First-principles data

gas-phase dissociation InMeI → InI + CH3 / PBE0-D3(BJ)//ωB97X-D3(BJ) (remark: not checked against measurements) / dissociation energy at 0 K 0.69 eV
gaseous Cu(nacnac)(CO), name: carbonyl(N,N'-dimethyl-2,4-pentanediiminato)copper / r²SCAN-D4//ωB97X-D3(BJ) (remark: not checked against measurements) / IE_v 6.76 eV / first adiabatic ionization energy 6.73 eV
breaking of the Sc-N bond in a cluster model of ScN, Sc(OH)₂(H₂O)-NHSc(OH)₂(H₂O), on reaction with H₃PO₄ in the aqueous phase, 3 additional explicit H₂O, etchant at 1 mol L⁻¹, path starting with binding of the new group at the metal center / ωB97M-V/SMD//B3LYP-D4 (remark: this method missed its lab check; rough, as its top isn't a saddle; the metal has fewer neighbors than in many solids, so may react far more easily than its film; the metal may hold too few waters; ωB97M-V's barriers on metals are below measured ones; forms with a further bridge, which can be much lower, were left out) / in vacuo electronic energy contribution to the free energy of activation at 25 °C 0.5 kJ/mol / implicit solvation term in ΔG‡ (25 °C) 68.3 kJ/mol / ΔZPE term of the free-energy barrier ΔG‡ at 25 °C -9.2 kJ/mol / thermal contribution to the activation enthalpy (excluding zero-point energy) at 25 °C 3.6 kJ/mol / entropic component of the activation free energy (−TΔS, 25 °C) -8.7 kJ/mol
alpha-quartz silicon(IV) oxide (P3₂21), Ga_Si–S_O, charge +1, atom: O with 1 S at 1.65 Å and 1 Si at 1.70 Å, 1.6 Å from the defect / r²SCAN ΔSCF (remark: such values missed their lab check) / O 1s core-level shift relative to the perfect crystal 1.63 eV / initial-state term of ΔEB(O 1s) (defective minus perfect crystal) 2.43 eV / final-state contribution to the O 1s core-level shift relative to the perfect crystal -0.80 eV
Al at the Mo(110)/TiN(111) coincidence interface with Ti-terminated TiN, 0.98 nm² of interface per solute atom, surface cell ratio 14:13, relative rotation 0.8°, residual TiN strain 0.2% / -2.7% / GGA-PBEsol (remark: not checked against measurements; an idealized interface, with no sites tried inside the TiN) / minimum segregation energy over all sites, relative to a substitutional site in bulk Mo (negative if bound) -0.11 eV
Sr-site-substituted SrTiO₃ in the perovskite structure (4 Ca per 8 f.u.), one quasi-random cell, (001) film clamped to the lattice of SrRuO3, space group Pm, pseudocubic axes a ≤ b, single domain at 0 K and fixed strain / r²SCAN+rVV10 with PBEsol's Born charges and ε∞ (remark: this method missed its lab check; the perovskite cell's tilts and polarity may come from its cation order; for one orientation of the dopants; the cell is polar, so this may be a frozen ferroelectric's response; omits the quantum motion that keeps real SrTiO3 non-polar) / large-signal out-of-plane permittivity over ±1 MV/cm 92.7 / induced polarization along the film normal at E = 1 MV/cm 8.12 μC/cm² / out-of-plane energy storage density at 1 MV/cm 4.04 J/cm³
electron-induced dipolar dissociation of gaseous RhCl(PF₃) into RhCl⁺ and PF₃⁻ / B2GP-PLYP-D3(BJ)//ωB97X-D3(BJ) (remark: not checked against measurements; a ground state's spin is unsure) / thermodynamic threshold (T = 0 K) 11.31 eV
polar orthorhombic (Pca21) ZrO2 with Sr on 6.25% of the cation sites and compensating vacancies on 3.12% of the O sites, (111) film at -2% biaxial strain, one quasi-random Zr30Sr2O62 cell / LDA (remark: not checked against measurements; the polar phase is strongly distorted) / orientationally averaged static dielectric constant, clamped cell 28.6 / out-of-plane static dielectric constant at fixed strain 32.1 / orientationally averaged ε∞ 5.36 / εa at fixed strain (static, long axis) 23.1 / static dielectric tensor component ε22 at constant strain 27.8 / low-frequency dielectric constant along [001], the polar axis, at constant strain 34.8